Computed values

With DFT (PBEsol), we obtain for Ti2N2Se (Cmc2_1, no. 36) a ΔE_f of -1.2 eV atom⁻¹.
With MACE-MPA-0 (machine-learned potential), we obtain for La2GaBO6 (Fm-3m) a ΔE_f of -2.6 eV atom⁻¹.
Calculations on InGaN2 (P3m1, no. 156) with DFT (r2SCAN) (remark: doubtful: it includes the strain energy of another functional's geometry) yield a ΔE_f of -0.3 eV atom⁻¹.
Calculations on Ba3CdNb2O9 (P-3m1) with DFT (PBE) yield a ΔE_f of -2.7 eV atom⁻¹.
With rSCAN, we obtain for Sr2HfSnO6 (P4/mbm, no. 127) (remark: doubtful: it includes the strain energy of another functional's geometry) a ΔE_f of -3.2 eV atom⁻¹.
Calculations on ZrPtSi4 (Amm2, no. 38) with DFT (PBE) (remark: doubtful: it includes the strain energy of another functional's geometry) yield a ΔE_f of -0.3 eV atom⁻¹.
With SevenNet-l3i5 (machine-learned potential), we obtain for V4S7Se (R3m, no. 160) a ΔE_f of -0.8 eV atom⁻¹.
Calculations on Ge9Si (I-4m2, no. 119) with DFT (PBE) yield a ΔE_f of 0.0 eV atom⁻¹.
With DFT (r2SCAN), we obtain for LiBPbO4 (I-4, no. 82) a ΔE_f of -1.8 eV atom⁻¹.
With DFT (r2SCAN), we obtain for ZrWC2 (P-6m2) a ΔE_f of -0.5 eV atom⁻¹.
Calculations on CaCd5O6 (P-62m, no. 189) with PBEsol+D3(BJ) (remark: doubtful: it includes the strain energy of another functional's geometry) yield a ΔE_f of -1.4 eV atom⁻¹.
Calculations on Sr2TiPbO6 (I4/m, no. 87) with DFT (PBEsol) yield a ΔE_f of -2.5 eV atom⁻¹.